TiN(111), with a full layer of O in the places of the next N, and H on one O in three, reaction Ru(C6H6)(chd) → Ru(C6H6)* + chd (Ru(C6H6)(chd) = (benzene)(1,3-cyclohexadiene)ruthenium), 0.93 nm² cell, gas at 10 Pa
functional: transition-state theory on optB88-vdW//r2SCAN+rVV10
remark: r2SCAN+rVV10 missed its lab check on sticking probabilities; crowded by its periodic images; its electronic state is in doubt; with estimated vibrations
lg(k/s⁻¹) for the reaction starting from the adsorbed state, 250 °C: -11.1

bare Ru(0001) surface, reaction Ru(tmm)(CO)3 → C7H5O3Ru* + H* (by C-H scission; Ru(tmm)(CO)3 = tricarbonyl(trimethylenemethane)ruthenium) at a full inhibitor layer of 1,3-diisopropylimidazol-2-ylidene (bound by IiPr → C9H15N2* + ½ H2; 1.9 per nm²), less one molecule per cell,, 1.57 nm² cell, gas at 10 Pa
functional: transition-state theory on optB88-vdW//r2SCAN+rVV10
remark: not checked against measurements; other bonds change too; with estimated vibrations
lg(k/s⁻¹) for the reaction starting from the adsorbed state, 250 °C: 12.4

non-crystalline Al2O3 with 7.2 surface OH groups per square nanometer, reaction MoF6 → MoF5* + F* at a full inhibitor layer of ethanol (bound by EtOH + OH* → C2H5O* + H2O; 5.4 per nm²), less one molecule per cell,, 1.11 nm² cell, gas at 10 Pa
functional: transition-state theory on optB88-vdW//r2SCAN+rVV10
remark: not checked against measurements; one patch of a glass that a learned potential made; the inhibitors move aside, over an unknown barrier; the slab has a lower form; with estimated vibrations
lg(k/s⁻¹) for the reaction starting from the adsorbed state, 400 °C: 2.4

bare W(110), reaction HfCp(NMe2)3 → C11H22HfN3* + H* (by C-H scission; HfCp(NMe2)3 = (cyclopentadienyl)tris(dimethylamido)hafnium) at a full inhibitor layer of butyl(dimethylamino)dimethylsilane (bound by SiMe2(nBu)(NMe2) → SiC8H20N* + ½ H2; 2.0 per nm²), less one molecule per cell,, 1.48 nm² cell, gas at 10 Pa
functional: transition-state theory on optB88-vdW//r2SCAN+rVV10
remark: not checked against measurements; from a constrained structure, not a true saddle; the top may be a constrained point on the way into the layer; with estimated vibrations
lg(k/s⁻¹) for the reaction starting from the adsorbed state, 250 °C: 6.6
common logarithm of the rate coefficient for the reverse process (per second) at 250 °C: 2.8

non-crystalline HfO2 with 6.7 surface OH groups per square nanometer, reaction O-H* + HfCl4 → O-HfCl3* + HCl at a full inhibitor layer of butyl(dimethylamino)dimethylsilane (bound by SiMe2(nBu)(NMe2) + H* → SiC6H15* + C2H7N; 2.5 per nm²), 1.19 nm² cell, gas at 10 Pa
functional: transition-state theory on rev-vdW-DF2//r2SCAN+rVV10
remark: not checked against measurements; from a constrained structure, not a true saddle; one patch of a glass that a learned potential made; the top may be a constrained point on the way into the layer; with estimated vibrations
lg(k/s⁻¹) for the reaction starting from the adsorbed state, 250 °C: -6.1

non-crystalline SiO2 with 4.1 surface OH groups per square nanometer, reaction O-[C3H9Si]* + Mo(MeCp)(CO)2(NO) → O-Mo(CO)2(NO)* + [C3H9Si]MeCp (Mo(MeCp)(CO)2(NO) = dicarbonyl(methylcyclopentadienyl)(nitrosyl)molybdenum) at a full inhibitor layer of (dimethylamino)trimethylsilane (bound by SiMe3(NMe2) + H* → SiC3H9* + C2H7N; 2.8 per nm²), 1.45 nm² cell, gas at 10 Pa
functional: transition-state theory on HSE06-D3(BJ)//r2SCAN+rVV10
remark: not checked against measurements; from a constrained structure, not a true saddle; one patch of a glass that a learned potential made; the slab has a lower form; with estimated vibrations
lg(k/s⁻¹) for the reaction starting from the adsorbed state, 250 °C: -29.5

bare Cu(111) surface, reaction Si(OH)(OtBu)3 → Si(OtBu)3* + OH* (Si(OH)(OtBu)3 = tris(tert-butoxy)(hydroxy)silane), 1.48 nm² cell, gas at 10 Pa
functional: transition-state theory on rev-vdW-DF2//r2SCAN+rVV10
remark: this method missed its lab check on sticking probabilities; with estimated vibrations
lg(k/s⁻¹) for the reaction starting from the adsorbed state, 250 °C: -1.6